ZnGaInO4 in P2/m, oxygen divacancy (Vac_O–Vac_O), with its cations ordered, on the O site with 3 In + 1 Zn neighbours at a mean 2.12 Å and the O site with 3 In + 1 Zn neighbours at a mean 2.12 Å, net spin 1 μB at charge +1 and 0 μB at charge 0, in a metastable form at charge 0 by DFT-r2SCAN (remark: one charge is never the lowest (negative U); one charge would lose its carrier to a band; from an extrapolated curve; such values missed their lab check) → relaxation energy in charge state 0, from the equilibrium geometry of charge state +1 0.73 eV, Huang–Rhys factor S for relaxation in charge state 0 from the geometry of charge state +1 38